First-principles data

| crystal | space group | case | theory | remark | result |
|---|---|---|---|---|---|
| monoclinic ZrO2 | P21/c | Ge on Zr's site next to Sc on Zr's site, charge 0, spin 1/2, about C1 symmetry, nucleus: Zr with 7 O at 2.04 to 2.29 Å, 6.73 Å from the atom with the most spin | PBEsol on HSE06 geometries | a lower, rearranged state exists | ⁹¹Zr quadrupole coupling constant C_Q -24.0 MHz; Voronoi atomic spin population ρ 0.001 electrons |
| gallium mononitride | - | As–N defect pair (As(N)–N(i)), μ_tot(q = +3) = 0 μB, μ_tot(q = +2) = 1 μB | HISS | it has rearranged away from the named sites; one charge is never the lowest (negative U); such values missed their lab check | Franck-Condon photoionization energy for electron release from charge +2 4.04 eV |
| hydroxylated α-Al2O3(0001) substrate with 5.1 × 10¹⁴ terminal and 5.1 × 10¹⁴ bridging OH groups per cm² | - | O atom (bonded to H and C, and to Al of the surface; donating an H bond to O) of intact adsorbed EtOH, coverage = 0.73/nm2 | PBEsol ΔSCF on r2SCAN+rVV10 geometries | not checked against measurements; a bond of the surface opens | core-level O 1s binding-energy shift relative to O bonded to H and C in gaseous EtOH 1.01 eV |
| orthorhombic silicon carbodiimide nitride | Aea2, orthorhombic | substitutional Li impurity at the C site (LiC) | r2SCAN with HSE06 band edges | an unsure finite-size correction; the host's gap may be too narrow | charge-state transition level (2+/3+) referenced to the VBM 1.06 eV; charge-state transition level (2+/3+) under the CBM 4.71 eV |
| hexagonal niobium diboride | P6/mmm, hexagonal | Ge diffusion via vacancies, replacing niobium, with a niobium-site vacancy as its partner | RPBE on r2SCAN geometries | the same calculation in r2SCAN missed its lab check; an upper bound | E_a for diffusion at constant c_v 4.18 eV |
| reaction Ni(CH3CH(CH2)CH3)Cl* → NiCl* + CH3CH(CH2)CH3* on Al-terminated Ni2Al3(10-11) | - | - | harmonic transition-state theory on r2SCAN+rVV10//rev-vdW-DF2 | the same calculation in rev-vdW-DF2 missed its lab check on barriers | decadic logarithm of the forward rate coefficient in s⁻¹ at 200 °C 10.3; decadic logarithm of the forward rate coefficient in s⁻¹ at 300 °C 10.7; decadic logarithm of the forward rate coefficient in s⁻¹ at 400 °C 11.0; log10 of the reverse rate coefficient in s⁻¹ per surface site at 300 °C, for unit coverages of the reacting species 8.6 |
| a-InGaZnO (In:Ga:Zn = 1:1:2) | - | O atom (bonded to 1 In, 1 Ga and 1 Zn; to 2 In, 1 Ga and 1 Zn without the defect; 1.81 Å from the defect) at an O vacancy (charge +2; the missing O was bonded to 1 In, 1 Ga and 1 Zn; nearest metals In at 2.2 Å, Ga at 2.3 Å, Zn at 2.4 Å, Zn at 3.2 Å and Zn at 3.3 Å) | LAK on r2SCAN geometries | such values missed their lab check; a learned potential made the glass | ¹⁷O quadrupole coupling C_Q (eQV_zz/h) 4.17 MHz |
| wet HF + HCl etching of the Si–O bond in Si(OH)2–O of the cyclic strained-SiO2 model Si(OH)2O(SiH2O), aqueous | - | 1 M pre-complexed etchant, +3 explicit H2O, associative route | LC-ωPBE-D3(BJ)/SMD//B3LYP-D4 | this method missed its lab check; a structure keeps a stray imaginary mode | ΔG of the adduct intermediate with respect to the separate reactants at 25 °C -18.2 kJ mol⁻¹ |
| aluminium nitride | - | Y–vacancy defect pair (YAl–VAl), charge 0, spin 3/2, about Cs symmetry, nucleus: N with 3 Al at 1.87 to 1.89 Å, with the most spin, mean of 2 alike | r2SCAN on HSE06 geometries | - | quadrupolar coupling constant C_Q for nitrogen-14 5.19 MHz; Voronoi atomic spin population ρ 0.790 electrons |
| amorphous Ga-Zn oxide (Ga:Zn = 1:1) | - | O atom (bonded to 2 Ga and 1 Zn; 2.45 Å from the defect) at an O vacancy holding one H (charge +1; as H on metal; the missing O was bonded to 2 Ga and 1 Zn; nearest metals Ga at 1.8 Å, Ga at 1.9 Å, Zn at 2.6 Å, Zn at 2.9 Å and Ga at 3.3 Å) | DFT (r2SCAN) | such values missed their lab check; a learned potential made the glass | ¹⁷O quadrupole coupling C_Q (eQV_zz/h) 5.17 MHz; EFG asymmetry parameter η 0.32 |
| gas-phase protolysis Co(EtCp)2 + CH3OH → Co(CH3O)(EtCp) + EtCpH | - | EtCpH: 1-ethylcyclopentadiene | ωB97X-D3(BJ) | - | activation entropy relative to infinitely separated reactants at 298 K and 1 bar, quartet path -142.3 J/(mol K); zero-point energy correction to the enthalpy of activation relative to separated reactants, quartet pathway -11.7 kJ mol⁻¹ |
| a-InGaO (In:Ga = 1:5) | - | O atom (bonded to 1 In and 2 Ga; 3.71 Å from the defect) at interstitial H (charge +1; as a hydroxyl; nearest metals Ga at 2.4 Å, Ga at 2.5 Å, Ga at 2.6 Å, In at 2.8 Å and Ga at 2.8 Å) | LAK on r2SCAN geometries | such values missed their lab check; a learned potential made the glass | ¹⁷O quadrupole coupling C_Q (eQV_zz/h) 4.15 MHz |
| Al7BN8 | Cm | Co on B's site, an ordered alloy, in the growth that favours it most, with chemical potentials relative to the elements of 0 eV for Co and -1.72 eV for B | r2SCAN with HSE06 band edges | the host itself is unstable; the chemical potentials are unsure; an unsure finite-size correction; not checked against measurements | defect formation energy at the valence band maximum (q = -4) 17.56 eV |
| removal of PH3 from gaseous TiCl4(PH3) to leave TiCl4 | - | - | CCSD(T)//ωB97X-D3(BJ) | not checked against measurements; some of this molecule's thresholds have a large triples correction | bond dissociation energy at 0 K 0.15 eV |
| β-Ga2O3 | C2/m | Ti on Ga's site next to interstitial O, charge 0, spin 1/2, on the Ga site with 6 O at a mean 2.00 Å, about C1 symmetry, nucleus: O with 1 Ti at 1.93 Å, 1 O at 1.97 Å and 1 Ga at 2.01 Å, part of the defect and with the most spin | PBEsol on HSE06 geometries | this charge is never the stable one | ¹⁷O isotropic hyperfine coupling constant -20.5 MHz; A_dip(¹⁷O) (A∥ = A_iso + 2A_dip) -85.9 MHz; ¹⁷O quadrupolar coupling constant C_Q -5.76 MHz; Voronoi atomic spin population ρ 0.521 electrons |
| monoclinic hafnium dioxide | P21/c, monoclinic | hafnium–oxygen divacancy (VHf–VO), oxygen site having 3 hafnium neighbours, mean distance 2.08 Å, excess of spin-up over spin-down worth 1 μB at charge +1 and 0 μB at charge 0 | HISS | such values missed their lab check | PL FWHM (0 K, electron capture, initial charge +1) 0.51 eV |
| hydroxylated α-cristobalite SiO2(101) (single silanols, 4.9 OH/nm²) | - | band of the Si-O stretch of OH bonded to Si (the lower in wavenumber of 2 such; one mode per cell) at the reacting site before the step O-Mo(NMe2)3* → O-MoH(NMe2)2* + MeN=CH2 (earlier: Mo(NMe2)4 binds at O-H and loses NMe2 as HNMe2), cell area 1.6 nm² | rev-vdW-DF2 | - | d_avg of the bonds involved in the stretching mode 1.646 angstrom |
| O diffusion along the Σ27 (115)[1-10] symmetric tilt grain boundary in fcc Cu | - | - | RPBE | the same calculation in r2SCAN missed its lab check | ΔE_seg (reference: most stable solute site in bulk Cu, negative = segregation favored) -0.66 eV |
| rhombohedral lead zirconate titanate 50/50 | R3m, rhombohedral | substitutional As impurity at the O site (AsO), Wyckoff site 9b, coordinated by 1 Zr, 1 Ti and 1 Pb at an average distance of 2.19 Å | G0W0@r2SCAN + r2SCAN relaxation energies | an unsure finite-size correction; the host's gap is unsure; not converged with the cell's size; not checked against measurements | charge-state transition level (5+/7+) referenced to the VBM 1.06 eV |
| tetragonal hafnium(IV) silicate | I41/amd, tetragonal | La–Y defect pair (LaHf–YHf), charge 0, spin 1, about C1 symmetry, nucleus: Si with 4 O at 1.60 to 1.62 Å, 6.25 Å from the atom with the most spin | PBEsol on HSE06 geometries | the defect's images may have set the spin's place | Voronoi atomic spin population ρ -0.009 electrons |
| NO adsorbed on Ru(0001) with a precoverage of 2.9 CH2CHCH2 nm⁻² | - | surface cell area 1.02 nm² | RPBE//rev-vdW-DF2 | the same calculation in rev-vdW-DF2 missed its lab check on clean surfaces | adsorbate binding energy (negative = attractive) -2.15 eV; change in E_ads with respect to the pristine surface (positive = less strongly bound) 0.03 eV |
| 2H-molybdenum(IV) sulfide | P63/mmc, hexagonal | C–Cl defect pair (CS–ClS), 2H polytype, at the measured lattice, charge 0, C3v symmetry, local vibrational mode: the 2nd highest of 2 | DFT (r2SCAN) | - | fraction of the mode's kinetic energy localized on the defect's C atom 0.90; fraction of the mode's kinetic energy on a nearby Cl atom 0.03; squared amplitude of the normalized mass-weighted eigenvector on a Mo atom 2.02 Å from the defect C, largest of 3 such values 0.02; 2nd largest fractional contribution to the mode kinetic energy among the 3 Mo neighbours 2.02 Å away from the C of the defect 0.02; squared amplitude of the normalised mass-weighted eigenvector on a Mo atom 2.02 Å from the defect C, 3rd largest of 3 such values 0.02; angle between the c axis and the displacement of the defect C atom 2 ° |
| amorphous Ga-Zn oxide (Ga:Zn = 2:1) | - | O atom (bonded to 2 Ga and 1 Zn; 2.58 Å from the defect) at an O vacancy with one H 2.8 Å away (charge -1; as H on metal; the missing O was bonded to 2 Ga and 1 Zn; the metals nearest to the vacant site are Ga at 1.5 Å, Ga at 1.5 Å, Zn at 2.6 Å, Ga at 3.5 Å and Zn at 3.5 Å) | HSE06 on r2SCAN geometries | such values missed their lab check; a learned potential made the glass; metals trap two of the electrons | ¹⁷O quadrupole coupling C_Q (eQV_zz/h) 5.78 MHz |
| magnesium monoxide | - | Sc–Sc defect pair (ScMg–ScMg), charge +1, spin 1/2, about D2h symmetry, nucleus: O with 4 Mg at 2.06 to 2.16 Å and 2 Sc at 2.15 to 2.16 Å, 2.15 Å from the atom with the most spin, mean of 2 alike | hybrid DFT (HSE06) | the sign means little, as η is near 1 | ¹⁷O quadrupolar coupling constant C_Q -0.98 MHz; EFG asymmetry parameter η 0.98 |